DFT results

Formula, Symmetry, Method, Result
Mg2GeO4, "Imma, no. 74", r²SCAN, total magnetic moment per atom 0.00 Bohr magnetons per atom
Pr2PbSe4, "I-42d, no. 122", r2SCAN+rVV10, volume per atom 26.5 Å³/atom